Calculated properties

| crystal | space group | theory | result |
|---|---|---|---|
| cuprorivaite (calcium copper silicate) | - | r2SCAN+U | magnetisation μ0M 0.058 T |
| rhombohedral lithium americium oxide Li7AmO6 | R3, No. 146 | DFT (r2SCAN) | magnetisation μ0M 0.33 T |
| Ni9In2Ga | P4/mmm | DFT (r2SCAN) | magnetisation μ0M 0.22 T; spin polarization at the Fermi level -64 % |
| monoclinic scandium chromium cobalt carbide Sc2Cr4Co3C3 | C2/c, No. 15 | DFT (r2SCAN) | magnetisation μ0M 0.79 T; spin polarization at the Fermi level -3 % |
| tetragonal strontium tin ruthenium oxide Sr4SnRuO8 | P4/mmm, No. 123 | DFT (r2SCAN) | magnetisation μ0M 0.12 T; spin polarization at the Fermi level -94 % |
| orthorhombic nickel orthoarsenate | - | r2SCAN+U | magnetisation μ0M 0.17 T |
| rhombohedral rubidium cerium plutonium selenide Rb4Ce3PuSe8 | R-3m, No. 166 | r2SCAN+rVV10 | magnetisation μ0M 0.13 T |
| tetragonal Ti-Au compound Ti3Au5 | P4/mmm, No. 123 | DFT (r2SCAN) | magnetisation μ0M 0.11 T; spin polarization at the Fermi level 2 % |
| monoclinic rubidium thorium plutonium selenide Rb3ThPu2Se6 | C2/m, No. 12 | r2SCAN+rVV10 | magnetisation μ0M 0.33 T; spin polarization at the Fermi level 100 % |
| tetragonal Fe-Ir-Zn-Sn compound FeIr4Zn2Sn | P4/mmm, No. 123 | DFT (r2SCAN) | magnetisation μ0M 0.45 T; spin polarization at the Fermi level 27 % |
| tetragonal yttrium magnesium cobalt oxide YMg30CoO32 | P4/mmm, No. 123 | r2SCAN+U | magnetisation μ0M 0.038 T |
| rhombohedral Ba-Ag-Ga compound Ba4Ag2Ga | R-3m, No. 166 | DFT (r2SCAN) | magnetisation μ0M 0.016 T; spin polarization at the Fermi level -7 % |